{"formula": "RhCo", "sg": "R-3m", "case": "+2.4% biaxial strain in the (11-20) plane", "xc": "DFT-PBE", "density of states within about 0.2 eV of the Fermi energy [states/eV per atom]": 1.462, "average Fermi velocity [10⁵ m/s]": 3.403, "near-E_F spin polarization [%]": -39.91, "largest atomic spin magnetic moment [Bohr magnetons]": 1.969, "energy difference ΔE with respect to the unstrained lattice [meV per atom]": 18.01, "avg. in-plane stress (+ = tension) [GPa]": 9.151}
{"formula": "NaInO2", "sg": "R-3m", "xc": "DFT-PBEsol", "V/N [Å³/atom]": 12.5}
{"formula": "CsKAgInCl6", "sg": "P4/nmm", "xc": "DFT-PBEsol", "computed band gap [eV]": 0.77}
{"formula": "InAlO3", "sg": "Imma", "xc": "HSE06@PBE", "computed lowest direct band-gap energy E_dir [eV]": 3.557}
{"formula": "GeSb2Se4", "case": "sheet", "xc": "HSE06@PBE", "remark": "doubtful", "ionization energy [eV]": 5.86}
{"formula": "CSi6Sn", "sg": "R3m", "xc": "PET-OMat-S (machine-learned potential)", "formation energy from the elements [eV per atom]": 0.26}
{"formula": "BInPSb", "sg": "Pmm2", "xc": "DFT-r2SCAN", "wavenumber of the lowest-lying optical phonon at the Brillouin zone centre (negative if imaginary) [cm^-1]": 57.68}
{"formula": "ordered W0.25Mo0.75N", "sg": "P-6m2", "xc": "MS2", "V/N [Å³/atom]": 10.0}